DFT results

| formula | space group | case | method | remark | substitutional energy [eV] |
|---|---|---|---|---|---|
| Pd3Bi | Pmma | Mg substituting for Bi (site 2 of 2), 1 in 8 | PBEsol | - | -0.89 |
| Cu2HgSnTe4 | I-42m | Bi substituting for Sn, 1 in 4 | PBEsol+D3 | doubtful: it includes the strain energy of another functional's geometry | 0.83 |
| LaMn2BSi2 | No. 123 | Ga_Si, substituted fraction x = 1/8 | r2SCAN | - | 0.13 |
| MgZnS2 | P-4m2 | Br substituting for S, under +1.5% of biaxial strain in the (001) plane, 1 in 16 | PBEsol | - | 1.66 |
| orthorhombic strontium hafnium oxide | No. 62 | K_Sr, substituted fraction x = 1/8 | HSE06 | doubtful: it includes the strain energy of another functional's geometry | 5.55 |
| tetragonal PbTiO3 | P4mm | P substituting for Ti, 1 in 8 | PET-OMat-S (machine-learned potential) | - | 4.57 |
| Pd9Cu2Bi | P4/mmm | Ni substituting for Pd (site 2 of 4), 1 in 18 | SevenNet-0 (machine-learned potential) | - | 0.15 |
| Sc5GeS5 | No. 12 | N_S (site 2 of 3), substituted fraction x = 1/20 | PBEsol | - | 1.43 |
| tritin tetraoxide (Sn3O4) | No. 14 | Ag_Sn (3-fold site), substituted fraction x = 1/12 | PBEsol | doubtful: it includes the strain energy of another functional's geometry | 3.64 |
| Zn2Sn2PAs3 | C2 | Ge substituting for P, 1 in 4 | r2SCAN | - | 1.20 |
| Y5Si3 | No. 193 | Cd_Si, substituted fraction x = 1/18 | vdW-DF-cx | doubtful: it includes the strain energy of another functional's geometry | 1.89 |
| Al5As4Sb | No. 8 | Te_As (site 2 of 4), substituted fraction x = 1/20 | HSE06 | doubtful: it includes the strain energy of another functional's geometry | 1.43 |